Calculations on Ga-site Ce (Ce_{Ga}) in monoclinic Ga2O3 (octahedral Ga site, +1 charge state, free-carrier scattering neglected, defect concentration 1×10²⁰ cm⁻³, directionally averaged) with HSE06 (partly with r²SCAN force constants) + T-matrix and Boltzmann transport (remark: the same calculation in r2SCAN missed its lab check on dopants that give free carriers; the defect's scattering is probably a little low) yield a lattice thermal conductivity at 300 K with defect scattering from force-constant changes only of 12.8 W/m·K.